Boltzmann equation in r2SCAN predicts that Ag2MgSiTe4 in I-4, No. 82 (temperature: 300) has a mean lattice thermal conductivity at 300 K by the Boltzmann equation in r2SCAN of 0.99 W/(m K), a lattice thermal conductivity in its worst direction at 300 K by the Boltzmann equation in r2SCAN of 0.99 W/(m K), a ratio of the best direction's lattice thermal conductivity to the worst's at 300 K by the Boltzmann equation in r2SCAN of 1.01, a mean width of the phonons, as a share of their frequency, at 300 K by the Boltzmann equation in r2SCAN of 4.07 % and a share of the lattice thermal conductivity that is tunnelling between modes at 300 K by the Boltzmann equation in r2SCAN of 8.80 %.
HSE06 gives tin disulfide in R-3m, No. 166 a calculated least direct gap of 2.50 eV. In the lab, SnS2 (CdI2 type, P-3m1) shows a smallest direct gap of 2.88 eV (single crystal, forbidden direct transitions, optical absorption).
HSE06 predicts that Y2Ti3O9 in Pnma, No. 62 has a calculated least direct gap of 3.96 eV, a density of 4.75 g/cm³ and an energy above competing phases of 54 meV/atom.
r²SCAN gives FeAs2O6 in P-31m, No. 162 a formation energy of -1.35 eV per atom.
DD-r2SCANH with spin-orbit coupling predicts that Zn3WN4 in Pmn21, No. 31 has an excess of the least direct gap over the band gap by DD-r2SCANH of 0.15 eV.
Boltzmann equation in r2SCAN+rVV10 gives AgZn2GaS4 in I-42m, No. 121 a share of the lattice thermal conductivity that is tunnelling between modes at 300 K by the Boltzmann equation in r2SCAN of 2.92 %, a ratio of the best direction's lattice thermal conductivity to the worst's at 300 K by the Boltzmann equation in r2SCAN of 1.17, a lattice thermal conductivity in its worst direction at 300 K by the Boltzmann equation in r2SCAN of 4.09 W/(m K), a mean width of the phonons, as a share of their frequency, at 300 K by the Boltzmann equation in r2SCAN of 1.54 % and a mean lattice thermal conductivity at 300 K by the Boltzmann equation in r2SCAN of 4.55 W/(m K).
Meep, on r2SCAN gives Mn3Co4Al in I4/mmm, No. 139 a wire-grid extinction ratio at 193 nm of 13.3 dB and a wire-grid transmittance at 193 nm of 26 %.
OFR2 predicts that CoNi4Be in P4/mmm, No. 123 has a density of 8.50 g/cm³ and a states at Fermi level of 0.79 per eV per atom.
r²SCAN predicts that Cu2CdGeTe2Se2 in C2 has a density of 5.84 g/cm³, an energy above competing phases of 21 meV/atom and a cohesive energy of 3.10 eV/atom.
HSE06, on the structure from r2SCAN+U predicts that NiCoV4O12 in C2, No. 5 has an electronic permittivity of 4.09.
r²SCAN gives a (11-20) slab of VFe3Al2 in P-3m1, No. 164 a surface energy of 2.24 J/m².
Meep, on r2SCAN predicts that SrPd3P2 in C2/m has a wire-grid extinction ratio at 248 nm of 23.3 dB and a wire-grid transmittance at 248 nm of 45 %.